Simulation summary

formula, symmetry, functional, remark, "E_mix (ref. YNiSb and LuNiSb, both F-43m) [meV atom⁻¹]"
YLuNi2Sb2, P-4m2, SCAN+rVV10, doubtful: it includes the strain energy of another functional's geometry, 4.513